compound & symmetry & system & functional & result \\
\hline
VTiO4 & No. 119 & F222 before optimization & LDA & magnetic moment per atom 0.14 μB/atom \\
SnCdMgGeO6 & No. 146 & biaxially strained by +3% in the (0001) plane, cell otherwise fixed & PBEsol & mh* (harmonic average over directions) 2.015 m_e; strain energy 25.73 meV/atom; ⟨σ∥⟩ (tension positive) 11.98 GPa \\